DFT results

According to PET-OMat-S (machine-learned potential), LaY5Al4 (P4/mmm) has a softest optical mode frequency at q = 0 (negative if unstable) of 52.58 1/cm.
According to GGA-PBEsol, La2Al2Se3S (Pm) has a bulk modulus B of 65 GPa.